MoPt2Co (Cmcm) by r2SCAN meta-GGA (remark: doubtful: it includes the strain energy of another functional's geometry) → ΔEf -0.17 eV/atom
Li2MgHgF6 (P4/mmm) by rev-vdW-DF2 → ΔEf -2.39 eV/atom
Ni4AgSn (C2/m) by SevenNet-0 (machine-learned potential) → ΔEf 0.02 eV/atom
MgNiO2 (P4/mmm) by TM (remark: doubtful: it includes the strain energy of another functional's geometry) → ΔEf -1.84 eV/atom
LiAg2F4 (Fd-3m) by DFT-LDA → ΔEf -1.71 eV/atom
TiCuB (Cmcm) by LAK (remark: doubtful: it includes the strain energy of another functional's geometry) → ΔEf -0.58 eV/atom
LuMnRh2 (Pmmm) by MS0 (remark: doubtful: it includes the strain energy of another functional's geometry) → ΔEf -0.66 eV/atom
Pb8S5SeTe2 (P2/m) by r2SCAN meta-GGA → ΔEf -0.61 eV/atom
Pb2Sn2Se3Te (Amm2) by r2SCAN+SOC (remark: doubtful: it includes the strain energy of another functional's geometry) → ΔEf -0.43 eV/atom
Ge2Ga2Te5 (P-3m1) by TM (remark: doubtful: it includes the strain energy of another functional's geometry) → ΔEf -0.14 eV/atom
CdOsH6 (R-3) by DFT (PBEsol) → ΔEf 0.48 eV/atom
Bi4SeS2 (R-3m) by MACE-MPA-0 (machine-learned potential) (remark: doubtful: it includes the strain energy of another functional's geometry) → ΔEf -0.25 eV/atom
Mg4La4Zn3CdIn4 (P-43m) by DFT (PBEsol) → ΔEf -0.34 eV/atom
CdBeSeTe (R3m) by r2SCAN+rVV10 → ΔEf -0.45 eV/atom
BaMoS4 (I41/a) by optPBE-vdW → ΔEf -1.21 eV/atom
PdP2F12 (P-1) by rev-vdW-DF2 → ΔEf -2.24 eV/atom